First-principles data

r2SCAN+rVV10 predicts that Cs₂NaAlCl₆ [Fm-3m] has a volumetric mass density of 3.32 g/cc, a formation energy with respect to competing phases of -10 meV atom⁻¹ and a cohesive energy per atom of 3.63 eV per atom.

r2SCAN meta-GGA gives rock salt NaH a volumetric mass density of 1.45 g/cc, a formation energy with respect to competing phases of -288 meV atom⁻¹ and a cohesive energy per atom of 1.99 eV per atom. In experiments on it, the density is 1.39 g/cm³ (298 K) and the cohesive energy is 1.98 eV per atom.

r2SCAN meta-GGA predicts that Zr₃Al₂ [P4₂/mnm] has a volumetric mass density of 5.31 g/cc, a formation energy with respect to competing phases of 37 meV atom⁻¹, a cohesive energy per atom of 5.29 eV per atom and a DOS at the Fermi level of 0.96 per eV per atom. Experiment gives it a density of 5.34 g/cm³ (X-ray density).

r2SCAN meta-GGA gives SrSn₃S₄ [R3m] a volumetric mass density of 4.33 g/cc and a cohesive energy per atom of 3.88 eV per atom.

optB86b-vdW gives NaSnN [P6₃mc] a volumetric mass density of 4.92 g/cc and a formation energy with respect to competing phases of -1 meV atom⁻¹.

r2SCAN meta-GGA predicts that Sc₃ZrSb₂ [I4/mmm] has a volumetric mass density of 5.61 g/cc, a formation energy with respect to competing phases of 1 meV atom⁻¹, a cohesive energy per atom of 4.68 eV per atom and a DOS at the Fermi level of 0.76 per eV per atom.

r2SCAN+rVV10 gives RbSbTe₂ [Fd-3m] a volumetric mass density of 5.22 g/cc, a formation energy with respect to competing phases of 45 meV atom⁻¹ and a cohesive energy per atom of 2.72 eV per atom.

r2SCAN meta-GGA predicts that MgInAlS₄ [I-4] has a volumetric mass density of 2.90 g/cc and a formation energy with respect to competing phases of 1 meV atom⁻¹.

r2SCAN meta-GGA gives α-B₆O a volumetric mass density of 2.62 g/cc, a formation energy with respect to competing phases of -41 meV atom⁻¹ and a cohesive energy per atom of 6.47 eV per atom. When it is measured, the density is 2.65 g/cm³ (B4C type, powder, calculated from cell for B12O2, X-ray density).

r2SCAN+rVV10 predicts that Y₄N₂S₃ [C2/m] has a volumetric mass density of 4.21 g/cc, a formation energy with respect to competing phases of -8 meV atom⁻¹ and a cohesive energy per atom of 6.29 eV per atom.

r2SCAN+rVV10 gives Si₂PF₁₁ [P3m1] a volumetric mass density of 2.29 g/cc, a formation energy with respect to competing phases of 14 meV atom⁻¹ and a cohesive energy per atom of 4.78 eV per atom.

r2SCAN meta-GGA gives Ti₃Tc₃BP₂ [P-62m] a volumetric mass density of 7.28 g/cc, a formation energy with respect to competing phases of -98 meV atom⁻¹, a cohesive energy per atom of 6.17 eV per atom and a DOS at the Fermi level of 0.12 per eV per atom.

r2SCAN meta-GGA gives Li2HPO4 [Pmn21] a volumetric mass density of 2.31 g/cc, a formation energy with respect to competing phases of 30 meV atom⁻¹ and a cohesive energy per atom of 4.77 eV per atom.

r2SCAN meta-GGA predicts that Hg₆(PF₆)Te₄F₃ [R3] (ISPIN = 1) has a volumetric mass density of 5.38 g/cc and a cohesive energy per atom of 2.64 eV per atom.

DFT (PBEsol) gives Y7Pt3 [P63mc] a volumetric mass density of 7.81 g/cc and a DOS at the Fermi level of 1.64 per eV per atom.

r2SCAN meta-GGA predicts that Ti₁₇O₂₄S₁₀ [C2] has a volumetric mass density of 3.32 g/cc, a formation energy with respect to competing phases of 29 meV atom⁻¹ and a cohesive energy per atom of 6.24 eV per atom.